Mg<sub>2</sub>MnSc<sub>2</sub>V<sub>3</sub>O<sub>2</sub>(PO<sub>4</sub>)<sub>4</sub>(OH)F (P1) | r2SCAN+U | ΔE<sub>f</sub>: -2.7 eV/atom